| formula | space group | theory | remark | magnetic moment [μB/atom] |
|---|---|---|---|---|
| monoclinic Ag2Ge2O7 | C2/c, No. 15 | r²SCAN | - | 0.0 |
| NdRuGeF | P4/nmm | r²SCAN | 4f moments left out | 0.0 |
| cubic cesium trichlorotitanate(III) | Pm-3m, No. 221 | r²SCAN+U | - | 0.0 |
| hexagonal W3TiKSi8N16 | P-6m2, No. 187 | r²SCAN+rVV10 | - | 0.0 |
| orthorhombic Sc2YO4 | Pnma, No. 62 | r²SCAN | - | 0.0 |
| orthorhombic Be3Zn2O5 | Cmc2_1, No. 36 | r²SCAN+rVV10 | - | 0.0 |
| triclinic Nb3Lu6C8 | P1, No. 1 | r²SCAN | - | 0.0 |
| TbNi3B2 | P6/mmm | r²SCAN | 4f moments left out | 0.0 |
| cubic VRb3Se4 | I-43m, No. 217 | r²SCAN | - | 0.0 |
| monoclinic Hf2Y3N5 | C2/m, No. 12 | r²SCAN | - | 0.0 |
| trigonal TiAgTe2 | P3m1, No. 156 | r²SCAN | the magnetic order is undecided | 0.2 |
| hexagonal Mg26ThB54 | P6/mmm, No. 191 | r²SCAN | - | 0.0 |
| triclinic K9HC13O(OH)8 | P1, No. 1 | r²SCAN+rVV10 | - | 0.0 |
| orthorhombic Ru2FrP2 | Amm2, No. 38 | r²SCAN | - | 0.0 |
| KNpO4 | Cmmm | r²SCAN | - | 0.0 |
| trigonal Zr2Sc3KN6 | P-3m1, No. 164 | r²SCAN | - | 0.0 |
| tetragonal Ru4Sr3O12 | I4/mmm, No. 139 | r²SCAN | - | 0.5 |
| monoclinic ordered Sc2Te0.5S2.5 | C2, No. 5 | r²SCAN | - | 0.0 |
| InGa3S5 | R32 | r²SCAN+rVV10 | - | 0.0 |
| orthorhombic Ag2Si2O5 | Ccc2, No. 37 | r²SCAN | - | 0.0 |
| orthorhombic W5TaNa2N8 | Pmmn, No. 59 | r²SCAN | - | 0.0 |
| Hg2Cd2Te3Se | Pmm2 | r²SCAN+rVV10 | - | 0.0 |
| MoZn4In7Sn4P15Cl | P1 | r²SCANh | - | 0.0 |
| SrDy2Al2O7 | I4/mmm | r²SCAN | 4f moments left out | 0.0 |